We ran HSE06 on r2SCAN+rVV10 geometries on antipolar orthorhombic (Pbca) ZrO2 with Y on 12.5% of the cation sites and F on 6.25% of the anion sites (stress-free, one quasi-random Zr28Y4O60F4 cell) (remark: not checked against measurements) and found that its ΔE vs. Pca2_1 is -6.5 meV per formula unit.
We ran PBE0-D3(BJ)//ωB97X-D3(BJ) on the electron-induced cleavage of a free Mo(C2H4)(CO)3 molecule into neutral Mo(CO)3, the C2H4⁺ fragment ion and 2 outgoing electrons (remark: not checked against measurements) and found that its thermodynamic threshold energy at 0 K is 11.55 eV.
When a single gas-phase pair of neutral I and Os atoms (Φ = V/V_C, with V_C the bare-nucleus Coulomb repulsion, lowest electronic state found) is calculated with scalar-relativistic r2SCAN (remark: not checked against measurements; lacks spin-orbit coupling, which matters here), the screening function at an interatomic distance of 2 Å is 1.38e-05, the screening function at an interatomic distance of 2.2 Å is -7.91e-05 and the screening function at an interatomic distance of 2.4 Å is -0.000114.
We ran r2SCAN-D4/SMD//B3LYP-D4 with no outer waters on [Ni(NH3)3(H2O)3]²⁺ + NH3 ⇌ [Ni(NH3)4(H2O)2]²⁺ + H2O in water (remark: the same calculation in ωB97M-V/SMD missed its lab check; the method's mean absolute error on like measurements is 8.8 log units) and found that its common logarithm of the equilibrium binding constant at 25 °C is 3.9.